Computed values

Q: What does a mean-field microkinetic model on r2SCAN+rVV10//rev-vdW-DF2 (worse than guessing on published processes) give for thermal ALD of RhSi on Si-terminated MnP-type RhSi(011) (axes b < a < c) from RhF6, then SiH3Cl (doses: 10 Pa for 2 s then 100 Pa for 10 s, with 5 s purges) (remark: this model missed its lab check; some by-products' volatility is assumed; saturation is unsure, as dense layers rebuild the surface; self-limited growth; the amount may depend on the film's assumed reach; the outcome rests on a by-product's vapour pressure, which is very unsure)?
A: The net Rh deposition per ALD cycle at 200 °C is 5.0 atoms/nm² and the net Si deposition per ALD cycle at 200 °C is 6.6 atoms/nm².

Q: What does a mean-field microkinetic model on rev-vdW-DF2 (worse than guessing on published processes) give for the CpRh(CO)2/purge/HI/purge/H2/purge sequence for thermal ALD of Rh on Rh(111) (doses: 10 Pa for 2 s then 100 Pa for 10 s then 100 Pa for 10 s, with 5 s purges) (remark: this model missed its lab check; the model has no sink for the precursor's carbon, so any that stays limits growth; by-products leave only because the model's crowding weakens their binding; self-limited growth)?
A: The net Rh deposition per ALD cycle at 300 °C is 6.8 atoms/nm² and the net Rh deposition per ALD cycle at 400 °C is 4.4 atoms/nm².